Calculated properties

Calculations on FrBa2Nb3O10 in P4/mmm with r²SCAN shifted to the HSE06 gap yield a refractive index at 589 nm (across c) of 2.14 and a refractive index at 589 nm (along c) of 2.16. Calculations on C5H12F5N2P in Cc with r²SCAN+rVV10 shifted to the HSE06 gap yield a refractive index at 589 nm (at 27° from c) of 1.49, a refractive index at 589 nm (along b) of 1.59 and a refractive index at 589 nm (at 35° from a) of 1.65.